Simulation summary

| crystal | case | theory | remark | result |
|---|---|---|---|---|
| dangling bond on a Ga atom back-bonded to two As and one O, near the interface between Al₂O₃ and GaAs(001) terminated by Ga | 0.8 Å into the GaAs from interface 1, the upper cation-terminated (001) face of GaAs against Al2O3, total charge -1, reaction: Ga-H + H in a bond of the channel → bare Ga + H2 | DFT-r2SCAN | one path at one site in one model; the H2 is bound to the site; an end point may not be fully relaxed; the path dips below its start; not checked against measurements | energy of the initial state relative to the neutral dangling bond alone, H2 in the gas and an electron at the conduction edge of GaAs -0.36 eV |
| low-cristobalite SiO₂ (101) facet terminated by single silanols at 4.9/nm² | N atom (in a molecule with no bond to the surface; bonded to 2 C and Si; one of 2 alike) of intact adsorbed SiH(NMe2)3, adsorbate coverage of 0.61 per nm² | PBEsol ΔSCF on r²SCAN+rVV10 geometries | not checked against measurements | N 1s core-electron binding energy shift (ΔCEBE) from N attached to 2 C and one Si in gaseous (Me2N)3SiH -0.01 eV |
| wurtzite AlN doped with 16.7% Lu on the cation sites | (0001)-oriented film at +3% biaxial strain, single Al₄₀Lu₈N₄₈ special quasirandom structure, monodomain | DFT (LDA) | not checked against measurements | elastic modulus C11 295 GPa; elastic modulus C12 118 GPa; elastic modulus C13 121 GPa; elastic modulus C33 210 GPa; elastic modulus C44 115 GPa |
| CH₂N(ads) → HCN(ads) + H(ads) on Si-terminated NbSi₂(101̄2) | - | harmonic transition-state theory on RPBE//rev-vdW-DF2 | - | log10 of the site-normalized backward rate constant in s⁻¹ at unit coverages, 300 °C 4.0 |
| amorphous InGaZnO4 of low density (4.75 g/cm³) | hydroxyl's O at interstitial H (charge +1) | LAK on r²SCAN geometries | such values missed their lab check; a learned potential made the glass; some sites aren't minima in HSE06; some sites include a lasting rearrangement of the glass | mean abs(C_Q) of ¹⁷O over 32 sites 6.01 MHz; minimum absolute nuclear quadrupole coupling constant C_Q of oxygen-17 among 32 sites 3.58 MHz; greatest magnitude of C_Q = e²qQ/h for ¹⁷O among 32 sites 7.49 MHz; ¹⁷O C_Q magnitude std. dev. (1σ, 32 sites) 1.01 MHz; ¹⁷O C_Q magnitude (mean of the 4 sites with 1 Ga and 1 Zn neighbors) 6.48 MHz; size of the quadrupole coupling C_Q of ¹⁷O (mean over the 4 sites where it's bonded to 2 In) 6.79 MHz |
| wurtzite AlN doped with 16.7% Sc on the cation sites | (0001)-oriented film at -2% biaxial strain, single Al₄₀Sc₈N₄₈ special quasirandom structure, monodomain | DFT-PBEsol | not checked against measurements | elastic modulus C11 354 GPa; elastic modulus C12 163 GPa; elastic modulus C13 128 GPa; elastic modulus C33 317 GPa; elastic modulus C44 89 GPa |
| wz-AlN with Hf and compensating vacancies on 6.25% and 2.08% of the cation lattice sites, respectively | (0001) layer biaxially strained by 0%, one Al₄₄Hf₃N₄₈ quasirandom cell, no configurational averaging | r²SCAN+rVV10 | not checked against measurements | stiffened longitudinal acoustic velocity along c 9.62 km s⁻¹ |
| amorphous HfO2 between TiN(001) electrodes | N atom (bonded to 5 Ti at 2.11 to 2.23 Å and 1 Hf at 2.13 Å; in the electrode's outer plane) in a stack | PBEsol ΔSCF on r²SCAN geometries | atoms' shifts narrowly missed their lab check; one small model of the interface; the stack has a lower, rebuilt form | N 1s BE (vs. EF, calibrated to one measured line) 397.52 eV; N 1s chemical shift from the mean binding energy in the electrode interior 0.16 eV; nitrogen 1s binding energy shift excluding final-state screening, measured from the average line inside the electrode 0.06 eV; final-state contribution to the N 1s core-level shift relative to the mean line inside the electrode 0.10 eV |
| the gas-phase reaction MoCl3(NH2)2 → MoCl2(NH2)2 + Cl | - | CCSD(T)//PBE0-D3(BJ) | - | bond dissociation enthalpy, ΔH_298 281.5 kJ mol⁻¹ |
| the 180° domain wall on (11-20) in wurtzite Al0.917Yb0.083N | the armchair inversion boundary, one random arrangement of 240 sites | r²SCAN+rVV10 | not checked against measurements | domain wall energy 257 mJ/m²; average domain wall migration barrier per unit area for a one-step advance of a flat wall 277 mJ/m² |
| gaseous Mo(C6H6)(CO)2 | name: (benzene)dicarbonylmolybdenum | B2GP-PLYP-D3(BJ)//ωB97X-D3(BJ) | not checked against measurements | VIE 7.26 eV; AIE 7.06 eV; VEA 1.07 eV; electron affinity (adiabatic) 1.33 eV; negative-ion vertical detachment energy 1.50 eV |
| aqueous reaction H3FO6Si4 (SMILES F[Si]12O[SiH]3O[SiH](O[SiH](O3)O1)O2) + H3PO4 → H6FO10PSi4 (SMILES O=P(O)(O)O[Si]1(F)O[SiH]2O[SiH](O)O[SiH](O2)O1) | purely implicit solvation in pure water, undissociated molecules at 1 M | ωB97M-V/C-PCM//B3LYP-D4 | checked against only a few measurements | free energy of reaction ΔGr (T = 25 °C) -48.8 kJ mol⁻¹ |
| the aqueous cleavage of the Si-O bond of Si(NHSiH3)2(OH)-OSiH3 (a cluster model of silicon oxynitride) by acid hydrolysis with H3O⁺ | 3 further explicit waters, etchant at 1 mol/L, associative path | B3LYP-D4/C-PCM | this method missed its lab check | ΔG at 25 °C from the lower to the upper of the two points defining the ωB97M-V barrier 70.7 kJ mol⁻¹ |
| a-HfO₂ with a surface OH coverage of 6.7 per nm² | reaction O-H* + Hf(OtBu)4 → O-Hf(OtBu)3* + tBuOH (Hf(OtBu)4 = tetrakis(tert-butoxo)hafnium) at a full inhibitor layer of bis(dimethylamino)dimethylsilane (bound by SiMe2(NMe2)2 + H* → SiC4H12N* + C2H7N; 1.7 per nm²), less one molecule per cell,, cell footprint 1.19 nm² | optB88-vdW//r²SCAN+rVV10 | not checked against measurements; one patch of a glass that a learned potential made | ETS − E(separated reactants) -1.28 eV; change in transition-state energy due to the inhibitor (inhibited − uninhibited, most favorable site on each) 0.77 eV; energy of the adsorbed products relative to the separated reactants -1.63 eV; reaction energy between isolated reactants and isolated products -1.16 eV |
| arsenic-doped 2H-WS₂ (P63/mmc) at a doping level of 7.7×10²⁰ atoms/cm³ (2.08% S-site substitution) | ordered uncharged dopants in a bulk layered crystal, r2SCAN+rVV10-optimized lattice of the undoped material, spin-orbit effects ignored | LAK on r²SCAN+rVV10 geometries | the same calculation in HSE06 missed its lab check | hole optical mass from rigid-band filling of the pure host to the same carrier concentration 0.776 m₀; bare plasma frequency ωp of the pristine host under rigid-band p-type doping to the same carrier density 1.17 eV |
| amorphous Al₂O₃ with 7.2 × 10¹⁴ F atoms/cm² | (dimethylamino)trimethylsilane adsorbed, 1.11 nm² slab cell, gas phase at 10 Pa | transition-state theory on rev-vdW-DF2//r²SCAN+rVV10 | not checked against measurements; one patch of a glass that a learned potential made; the slab has a lower form | lg θeq for molecular adsorption at 250 °C, with no reactions considered -0.3 |
| amorphous In-Zn oxide (In:Zn = 1:5) | O atom (bonded to 1 In and 3 Zn; 3.77 Å from the defect) at interstitial H (charge +1; as a hydroxyl; nearest metals Zn at 2.4 Å, In at 2.8 Å, Zn at 2.8 Å, Zn at 2.8 Å and In at 2.9 Å) | DFT-r2SCAN | not checked against measurements; a learned potential made the glass; includes a lasting rearrangement of the glass; without the cell's charged background, about 0.2 eV higher per unit of positive charge; with the core hole its sign may differ | initial-state O 1s binding energy relative to the average for oxygen in the defect-free film -0.06 eV; O 1s binding energy shift in the initial-state approximation, relative to the same atom without the defect -0.01 eV |
| a-InGaZnO (In:Ga:Zn = 2:1:2) | O atom (bonded to 1 Ga and 3 Zn; 2.48 Å from the defect) at an O vacancy (charge +2; the missing O was bonded to 1 Ga and 3 Zn; nearest metals Ga at 2.1 Å, Zn at 2.2 Å, Zn at 2.3 Å, Zn at 2.7 Å and Zn at 3.2 Å) | LAK on r²SCAN geometries | such values missed their lab check; a learned potential made the glass; includes a lasting rearrangement of the glass | nuclear quadrupole coupling constant C_Q of ¹⁷O -2.55 MHz |
| substitutional W on an In site near the amorphous Al₂O₃/amorphous In₃GaZn₂O₈ interface | 6.5 Å deep in a-In₃GaZn₂O₈, measured from interface 1 | TASK | one site in one model; shallow levels aren't counted | stable charge state at the a-In₃GaZn₂O₈ VBM 3 e; equilibrium defect charge in the n-type limit, EF = EC of amorphous In₃GaZn₂O₈ 2 e |
| interstitial O at the asymmetric 35.4° grain boundary (1 -4 1)/(-11 -4 5) (Σ27) in bcc Mo | site ranked 3 of 87 from the most stable by a learned potential, 0.79 solute atoms per nm² | r²SCAN + Landauer transport | this method missed its lab check on pure metals' clean boundaries | change in specific resistance relative to the clean grain boundary 0.017 fΩ m²; resistance-area product 0.962 fΩ m²; average electron reflection coefficient, incident from the (1 4̄ 1) grain 54.3 %; average electron reflection coefficient, incident from the (1̄1 4̄ 5) grain 53.6 %; area-normalised Landauer conductance, G/A 0.5612 ×10¹⁵ S/m² |
| fcc Cu(100) with 4.9 nm⁻² of N, randomly deposited and then annealed | mean of 2 realizations, slab cross-section 102 Å² | DFT-r2SCAN | some of the deposited atoms didn't stay | d(Cu–N), mean over bonds between added atoms and substrate 1.93 Å |
| Nb₄F₂₀(cr) | molecular crystal, space group C2/m, Z = 1 in the primitive cell | rev-vdW-DF2 | - | ρ_calc 3.555 g/cc; unit cell dimension along the unique axis 14.478 Å; lowest optical phonon frequency at Γ 38 1/cm |
| β-Si₃N₄(0001) with 6.0 NH₂/nm² and 6.0 NH/nm² | band of the antisymmetric N-H stretch of weakly hydrogen-bonded NH2 bonded to Si (5 modes per cell) at the reacting site after the step N-H* + MoCl5 → N-MoCl4* + HCl, cell covering 1.5 square nanometres | DFT-PBEsol | such values missed their lab check in r2SCAN+rVV10; the product may have lower forms | intensity-weighted average harmonic wavenumber 3489 1/cm |
| the gas-phase reaction YCp2Br → YCp2 + Br | - | PBE0-D3(BJ) | not checked against measurements | bond dissociation enthalpy, ΔH_298 469.6 kJ mol⁻¹; entropy change of the reaction at 298 K and 1 bar 152 J/(mol K) |
| bare Co(0001) surface | C atom (bonded to O and Mo, and to 3 Co of the surface; one of 2 alike) of intact adsorbed Mo(CO)6, adsorbate coverage of 1.19 per nm² | r²SCAN ΔSCF on r²SCAN+rVV10 geometries | its lab check passed, but had no case like this; at best metastable, as a reacted form is lower | C 1s BE (vs. EF, one-point calibration to experiment) 285.13 eV |
| SiOH* → OH* + Si* on the (110) face of Mo₃Si terminated by Si | - | harmonic transition-state theory on r²SCAN+rVV10//rev-vdW-DF2 | the same calculation in rev-vdW-DF2 missed its lab check on barriers | log10 of the forward rate coefficient in s⁻¹ at 200 °C 6.7; log10 of the forward rate coefficient in s⁻¹ at 300 °C 7.7; log10 of the forward rate coefficient in s⁻¹ at 400 °C 8.4; log10 of the site-normalized backward rate constant in s⁻¹ at unit coverages, 300 °C 7.7 |
| amorphous In-Sc oxide (In:Sc = 5:1) | - | DFT-r2SCAN | a learned potential made the glass; not checked against measurements | percentage of O atoms with coordination number 3 24 %; percentage of O atoms with coordination number 4 74 %; percentage of O atoms with coordination number 5 2 % |
| rutile TiO₂ | (111) thin film with 50% of the strain needed to lattice-match RuO₂, C2/m structure, referred to ideal rutile axes a ≤ b | r²SCAN+rVV10 | this method missed its lab check; its symmetry isn't settled; r2SCAN+rVV10 missed a lab check of how strain shifts anatase's soft mode; undoped rutile TiO2 comes out much too soft | soft phonon frequency for polarization along a 86 1/cm; polar soft-mode frequency ωSM along b 86 1/cm; frequency of the soft mode polarized along c 74 1/cm; soft-mode dielectric strength normalised to the sum over all polar phonons (E ∥ a) 0.22; soft-mode fraction of the ionic dielectric constant along b 0.22; soft-mode fraction of the ionic dielectric tensor component ε_ion,cc 0.47 |
| isolated system of one neutral palladium atom and one neutral tungsten atom | state: lowest found, energy reference: free atoms | scalar-relativistic ωB97M-V | not checked against measurements; lacks spin-orbit coupling, which matters here | potential energy of interaction with the atoms 1.8 Å apart 3.211 eV; potential energy of interaction with the atoms 2 Å apart -0.139 eV; potential energy of interaction with the atoms 2.2 Å apart -1.355 eV |
| an adlayer of atomic N on Al/Co-terminated CoAl(110) | 0.91 nm² cell | rev-vdW-DF2 | the surface itself rearranges | work function at an adsorbate density of 11.0 nm⁻² 4.62 eV; q_Bader per adsorbate (average, 11.0 nm⁻²) -1.82 e; work function at an adsorbate density of 13.2 nm⁻² 4.55 eV; q_Bader per adsorbate (average, 13.2 nm⁻²) -1.78 e |
| gas-phase H₂O activation by Ru(dmbd)(CO)₂ to form the oxidative addition product RuH(dmbd)(OH)(CO)₂ | dmbd: 2,3-dimethylbutadiene | r²SCAN-D4//ωB97X-D3(BJ) | the same calculation in ωB97M-V missed its lab check on activation energies; part of the path wasn't followed, so the barrier may be higher | ΔH‡ (298 K, singlet path, vs. separated reactants) 79.7 kJ mol⁻¹ |
| InP | Ag_{In} defect, q = -2, defect density 1×10²⁰ cm⁻³, RTA at 300 K, without phonon-carrier scattering | HSE06 (partly with r²SCAN force constants) + T-matrix and Boltzmann transport | the same calculation in r2SCAN missed its lab check on dopants that give free carriers; the defect's scattering is probably a little low; the change in the bonds probably reaches beyond the atoms calculated | cut-off frequency below which phonon modes account for 50% of the lattice heat conduction 1.2 THz; phonon MFP at 50% thermal conductivity accumulation 500 nm |